At the HSE06 level, In2AlP2Sb (space group No. 8) (remark: doubtful: it includes the strain energy of another functional's geometry) shows an enthalpy of formation of -0.34 eV atom⁻¹. According to PBEsol, TaNb5N3 (space group No. 8) has an enthalpy of formation of -1.07 eV atom⁻¹. According to HSE06, Ba4MgAl (space group No. 123) has an enthalpy of formation of -0.07 eV atom⁻¹. At the LAK level, SrMo2Si2C (space group No. 123) shows an enthalpy of formation of -0.25 eV atom⁻¹.